Q: What does LAK on r2SCAN geometries give for a Zn atom (bonded to 5 O at 1.89 to 2.33 Å) in amorphous InGaZnO4 (cooled at 3 K/ps) (defect-free, quenched sample 5) (remark: such values missed their lab check; a learned potential made the glass)?
A: The C_Q(⁶⁷Zn) is -31.9 MHz.